DFT results

## tetragonal Pd5CoSe in P4/mmm, tetragonal
DFT-r2SCAN results
Bader partial charge averaged over Co sites: 0.65 e
Bader partial charge averaged over Pd sites: -0.10 e
Bader partial charge averaged over Se sites: -0.16 e

## monoclinic PdBa6Se5 in C2/m, monoclinic
r2SCAN+rVV10 results
elastic stiffness constant C44: 30.5 GPa
elastic stiffness constant C55: 30.6 GPa
elastic stiffness constant C66: 22.9 GPa
elastic stiffness constant C15: -10.8 GPa
elastic stiffness constant C25: 10.7 GPa
elastic stiffness constant C35: 0.0 GPa

## monoclinic HgN3 in P21/c, monoclinic
r2SCAN+rVV10 results
energy spacing of the two uppermost valence bands: 0.14 eV

## orthorhombic SnHgBaS4 in Pnn2, orthorhombic
r2SCAN+rVV10 results
number of electrons in occupied 5p states per Sn atom: 2.0
number of electrons in occupied 3p states per S atom: 4.9
band center ε_3p − E_VBM of occupied S states: -1.83 eV

## tetragonal Pd9TaZr2 in P4/mmm, tetragonal
DFT-r2SCAN results
calculated energy gap: 0.00 eV

## orthorhombic InAg2Sr in Pnma, orthorhombic
DFT-r2SCAN results
strontium 4d density of states at the Fermi energy per eV per strontium atom: 0.37
silver 4d density of states at the Fermi energy per eV per silver atom: 0.040
indium 5s density of states at the Fermi energy per eV per indium atom: 0.024
indium 5p density of states at the Fermi energy per eV per indium atom: 0.61

## cubic Mn21Nb2B6 in Fm-3m, cubic
DFT-r2SCAN results
E_form: -0.15 eV/atom

## tetragonal Zn3Pt4Nb in P4/mmm, tetragonal
DFT-r2SCAN results
maximum ρλ over the transport axes: 12.5 ×10⁻¹⁶ Ω m²

## rhombohedral TcY6O12 in R-3, rhombohedral
DFT-r2SCAN results
volume: 13.4 Å³/atom

## triclinic Al5Mg in P1, triclinic
DFT-r2SCAN results
elastic stiffness constant C44: 32.6 GPa
elastic stiffness constant C55: 27.4 GPa
elastic stiffness constant C66: 19.7 GPa
elastic stiffness constant C14: 4.0 GPa
elastic stiffness constant C15: 0.7 GPa
elastic stiffness constant C16: -1.0 GPa

## rhombohedral Ba3Sb2O8 in R-3m, rhombohedral
r2SCAN shifted to the HSE06 gap results
static refractive index n(0): 1.85
high-frequency dielectric constant: 3.41
n(589 nm): 1.88
zero-frequency electronic birefringence Δn(0): 0.027
Δn(589 nm): 0.028
constringence: 35

## tetragonal PtMo3V4 in P4/mmm, tetragonal
DFT-r2SCAN results
calculated energy gap: 0.00 eV

## monoclinic Ga2AgMg in C2/c, monoclinic
DFT-r2SCAN results
NN Ga–Ga separation: 2.56 Å
minimum Ag–Ga interatomic distance: 2.68 Å
minimum Mg–Ag interatomic distance: 2.86 Å

## hexagonal Ag6La2Sr in P6/mmm, hexagonal
DFT-r2SCAN results
Sr-site Vzz: 2.66 ×10²¹ V/m²
quadrupole asymmetry parameter for strontium: 0.00
modulus of the strontium nuclear quadrupole coupling e²Qq/h: 19.6 MHz
highest Sr NQR frequency: 3.27 MHz
La-site Vzz: 1.81 ×10²¹ V/m²
quadrupole asymmetry parameter for lanthanum: 0.00

## tetragonal WO2I2 in P4/mmm, tetragonal
r2SCAN+rVV10 results
⟨V_Bader⟩(W): 10.8 Å³
⟨V_Bader⟩(O): 14.0 Å³
⟨V_Bader⟩(I): 45.2 Å³

## cubic Rh3PuC in Pm-3m, cubic
DFT-r2SCAN results
volume: 14.7 Å³/atom

## trigonal PuPdBaO6 in P-31c, trigonal
DFT-r2SCAN results
energy above the ground-state hull: 83 meV per atom
cohesive energy per atom: 5.02 eV/atom
mass density: 6.66 g/cm³
heat of formation with spin-orbit effects included: -2.146 eV/atom

## Ta7Nb5 in Cmmm
DFT-r2SCAN results
bare plasma frequency ωpl: 7.31 eV
r.m.s. Fermi speed: 5.33 ×10⁵ m/s
interconnect figure of merit ρλ: 5.19 ×10⁻¹⁶ Ω m²
smallest principal plasma frequency: 6.37 eV
maximum plasma frequency: 7.87 eV
product of resistivity and electron mean free path along the most favourable axis: 4.34 ×10⁻¹⁶ Ω m²

## K4SmHo3Se8 in R-3m
DFT-HSE06 results
remark: 4f levels left out
calculated energy gap: 2.68 eV

## Cr2P4O13 in P21/c
r2SCAN+U results
average electron effective mass: 4.70 m_0

## orthorhombic Al10Rh2Y in Cmcm, orthorhombic
DFT-r2SCAN results
E_form: -0.61 eV/atom

## Gd3NpO4Br4 in Amm2
r2SCAN+rVV10 results
average electron effective mass: 4.60 m_0

## hexagonal Ca5O14P3 in P63/m, hexagonal
DFT-r2SCAN results
calcium 3d density of states at the Fermi energy per eV per calcium atom: 0.011
phosphorus 3p density of states at the Fermi energy per eV per phosphorus atom: 0.00
oxygen 2p density of states at the Fermi energy per eV per oxygen atom: 0.075

## tetragonal CuRb2Cl7 in I4/mmm, tetragonal
r2SCAN+rVV10 results
Rb-site Vzz: -0.06 ×10²¹ V/m²
quadrupole asymmetry parameter for rubidium: 0.00
modulus of the rubidium nuclear quadrupole coupling e²Qq/h: 0.193 MHz
highest Rb NQR frequency: 0.096 MHz
Cu-site Vzz: -11.4 ×10²¹ V/m²
quadrupole asymmetry parameter for copper: 0.00

## AgZn6Ga5 in Pmmm
DFT-r2SCAN results
maximum ρλ over the transport axes: 14.6 ×10⁻¹⁶ Ω m²

## hexagonal In3IrY3Si2 in P-62m, hexagonal
DFT-r2SCAN results
absorption cross section per unit volume of a small sphere in water from 400 to 700 nm: 9.7 μm²/μm³
absorption cross section per unit volume of a small sphere in water from 700 to 1350 nm: 3.0 μm²/μm³

## LaAuO3 in Pbcm
DFT-HSE06 results
calculated minimum direct band gap: 3.51 eV
calculated electronic band gap Eg with SOC included: 3.45 eV
calculated smallest same-k valence-to-conduction gap with SOC: 3.45 eV

## triclinic C18H30N8NiO10 in P-1, triclinic
r2SCAN+rVV10 results
E_form: -0.43 eV/atom

## Cu2SO4 in C2/c
DFT-HSE06 results
calculated minimum direct band gap: 3.30 eV
calculated electronic band gap Eg with SOC included: 3.04 eV

## orthorhombic WO3 in P212121, orthorhombic
DFT-r2SCAN results
non-SOC r2SCAN band gap: 2.23 eV
experiment: WO3 (P21/c): band gap = 2.8 eV (approximate)

## orthorhombic TiZr2N in Immm, orthorhombic
DFT-r2SCAN results
unscreened Drude plasma energy: 3.52 eV
smallest eigenvalue of the unscreened plasma frequency tensor: 2.72 eV
solar absorptance of an opaque sample: 46 %
visible light transmittance of a 10 nm film: 25 %
average interband contribution to Im(ε) in the 800–2500 nm range: 26

## SnS2 in R-3m
r2SCAN+rVV10 shifted to the HSE06 gap results
refractive index at 589 nm (E ⊥ c): 2.85
index of refraction for c-polarized light (589 nm): 2.73
experiment: SnS2 (P-3m1): refractive index = 2.85 (in the basal plane), refractive index = 2.16 (along c)